Simulation summary

With LDA+U, we obtain for F6 Fe1 Sn1 (R-3) a maximum local spin moment of 3.761 μ_B.
With SCAN, we obtain for In1 Zn6 Zr2 (P6/mmm) a calculated band gap of 0.00 eV.
Calculations on Ge1 In1 Sb1 (P63mc) (on the lattice of InSnSb) with HSE06 yield a calculated band gap of 0.00 eV.
Calculations on BaMgAg2V2O8 (P-3) (+2.25% uniaxial strain along [1-100], other dimensions held) with HSE12s yield a frequency of the lowest Γ-point optical mode (negative values denote imaginary frequencies) of 36.80 1/cm.
With PET-OMAD-S (machine-learned potential), we obtain for Sn3Se4 (C2/m) a frequency of the lowest Γ-point optical mode (negative values denote imaginary frequencies) of 54.69 1/cm.
Calculations on molybdenum diarsenide (MoAs2) (C2/m) (at 10 GPa) with PET-OMAD-S (machine-learned potential) yield a Hill-averaged shear modulus G_H of 101.1 GPa, a modulus of elasticity (Hill average) of 257.9 GPa, a Voigt-Reuss-Hill Poisson ratio ν_VRH of 0.276, a speed of sound (longitudinal, polycrystalline) of 6.108 km s⁻¹, a polycrystalline transverse sound velocity of 3.400 km s⁻¹ and a θ_D from elastic constants of 451.6 K.
Calculations on Bi2AlGaO6 (Cm) with LAK (remark: doubtful: it includes the strain energy of another functional's geometry) yield a ΔE_f of -2.04 eV per atom.
With optB86b-vdW, we obtain for As1 Bi2 Sb1 Se2 Te4 (Pm) (remark: doubtful: the gap is so narrow that the bands may be inverted) a CBM effective mass of 0.16 m0.